Calculated properties

According to r2SCAN, S solute at the Σ5(210)[001] STGB in fcc Cu (interstitial site of lowest energy, 1 impurity atom per 0.86 nm²) (remark: this method missed its lab check) has a segregation energy from a substitutional site in bulk Cu (negative if bound) of -0.80 eV.